## lead(II) oxide (PbO), 2D slab
GGA-PBEsol results
ionization potential: 4.67 eV